DFT results

With RPBE, we obtain for SrIrO3 in Cmcm (remark: doubtful) a density of states within about 0.4 eV of the Fermi level of 0.500 states/eV per atom.
Calculations on In substituting for V in VSiC2 in R3m (1 in 7) with r²SCAN yield a density of states within about 0.4 eV of the Fermi level of 0.373 states/eV per atom.
With GGA-PBE, we obtain for a neutral Co-site vacancy in Co₂PtSi₆ in Immm (supercell of 36 atoms) a density of states within about 0.4 eV of the Fermi level of 0.254 states/eV per atom.
With LDA (VWN), we obtain for ReMo₂WS₈ in Pmm2 a density of states within about 0.4 eV of the Fermi level of 0.242 states/eV per atom.
With GGA-PBEsol, we obtain for Cr₆Ti₂CN₃ in C2 (remark: doubtful: the average over energy may be far from the value at the Fermi level itself, and can even change the other way) a density of states within about 0.4 eV of the Fermi level of 0.903 states/eV per atom.
With GGA-PBE, we obtain for Ni₆Co₃FeMn₂ in Pmm2 a density of states within about 0.4 eV of the Fermi level of 1.075 states/eV per atom, a spin polarisation near the Fermi level of -17.63 % and a largest spin moment on one atom of 3.059 μB.
Calculations on CuCo₂ in P3̄m1 with GGA-PBEsol yield a density of states within about 0.4 eV of the Fermi level of 0.917 states/eV per atom, a spin polarisation near the Fermi level of -53.30 % and a largest spin moment on one atom of 1.580 μB.
Calculations on Au₃W in Fm3̄m with r²SCAN (remark: doubtful) yield a density of states within about 0.4 eV of the Fermi level of 0.793 states/eV per atom.
With r²SCAN, we obtain for a neutral Si-site vacancy (site 5 of 10) in Pd₃CoTiSi₁₀ in Cm (supercell of 45 atoms) a density of states within about 0.4 eV of the Fermi level of 0.388 states/eV per atom.
With PW91, we obtain for In₂Pt in Fm3̄m a density of states within about 0.4 eV of the Fermi level of 0.433 states/eV per atom.
Calculations on a Se atom occupying an O lattice site in Hf₃O in R3̄c (1 of 8 replaced) with DFT-LDA yield a density of states within about 0.4 eV of the Fermi level of 0.552 states/eV per atom.
Calculations on PtPdRu2Ni2Si3 in Amm2 with GGA-PBE yield a density of states within about 0.4 eV of the Fermi level of 0.584 states/eV per atom.
Calculations on a neutral Cu-site vacancy in CuIrMo₆ in P4/mmm (supercell of 32 atoms) with GGA-PBE yield a density of states within about 0.4 eV of the Fermi level of 0.897 states/eV per atom.
With r²SCAN, we obtain for a neutral Cd-site vacancy in Cd₃Pd in Pm3̄m (supercell of 32 atoms) a density of states within about 0.4 eV of the Fermi level of 0.317 states/eV per atom.
With GGA-PBEsol, we obtain for CoIr3Si4 in Pm a density of states within about 0.4 eV of the Fermi level of 0.369 states/eV per atom and an energy of mixing from IrSi and CoSi in the Pnma structure of 8.079 meV/atom.
With DFT-LDA, we obtain for ordered TiTa₀.₅Nb₀.₅C₂ in R3m a density of states within about 0.4 eV of the Fermi level of 0.308 states/eV per atom.
With TPSS, we obtain for a Cd atom occupying an Al lattice site in AlCuAg in Imm2 (x_Cd = 11.1%) a density of states within about 0.4 eV of the Fermi level of 0.233 states/eV per atom.
With r²SCAN, we obtain for ordered Sn₀.₅Si₀.₁₂₅Ge₀.₃₇₅ in Pm a density of states within about 0.4 eV of the Fermi level of 0.027 states/eV per atom.
With DFT-LDA, we obtain for a neutral H interstitial in Ga2Al3 in Immm (35-atom cell) a density of states within about 0.4 eV of the Fermi level of 0.370 states/eV per atom.
With GGA-PBEsol, we obtain for In substituting for Si in orthorhombic PtSi in Pnma (6.25% In) a density of states within about 0.4 eV of the Fermi level of 0.243 states/eV per atom.
With GFN1-xTB (tight binding), we obtain for an O atom occupying a C lattice site in Ge₇C in P4̄3m (1 of 4 replaced) a density of states within about 0.4 eV of the Fermi level of 0.187 states/eV per atom.
Calculations on GeSi₃C₃Sn in P3m1 with GGA-PBEsol yield a density of states within about 0.4 eV of the Fermi level of 0.170 states/eV per atom.
Calculations on a Ga atom occupying a Hg lattice site in HgSr in Pm3̄m (1 of 16 replaced) with WC yield a density of states within about 0.4 eV of the Fermi level of 0.605 states/eV per atom.
Calculations on Pd₂Pt₃ in C2/m with GGA-PBE (remark: doubtful) yield a density of states within about 0.4 eV of the Fermi level of 1.496 states/eV per atom.
With revPBE, we obtain for Pb substituting for In (site 5 of 5) in Ni6CuIn5 in Pmm2 (20% Pb) a density of states within about 0.4 eV of the Fermi level of 0.498 states/eV per atom.
Calculations on CdPbTe₂ in R3̄m with vdW-DF-C09 yield a density of states within about 0.4 eV of the Fermi level of 0.141 states/eV per atom.
Calculations on Sn3CGe2 in P3m1 with GGA-PBEsol (remark: doubtful) yield a density of states within about 0.4 eV of the Fermi level of 0.160 states/eV per atom.
Calculations on Co3NiAg4Cu8 in P3m1 with DFT-LDA yield a density of states within about 0.4 eV of the Fermi level of 0.779 states/eV per atom, a spin polarisation near the Fermi level of -50.08 % and a largest spin moment on one atom of 1.574 μB.
Calculations on NbBiTe₄ in Pmn2₁ with DFT-LDA yield a density of states within about 0.4 eV of the Fermi level of 0.488 states/eV per atom.
With r2SCAN+rVV10, we obtain for a neutral Pt vacancy in Mn2PtNi5 in P4/mmm (32-atom cell) (remark: doubtful) a density of states within about 0.4 eV of the Fermi level of 0.663 states/eV per atom and a spin polarisation near the Fermi level of -31.82 %.
With GGA-PBEsol, we obtain for a Zr atom occupying a Hf lattice site in ordered Hf₀.₅Ti₀.₅Ge in Pmma (x_Zr = 25%) a density of states within about 0.4 eV of the Fermi level of 0.534 states/eV per atom.
With rSCAN, we obtain for Si3C2Sn in Cm (remark: doubtful) a density of states within about 0.4 eV of the Fermi level of 0.085 states/eV per atom.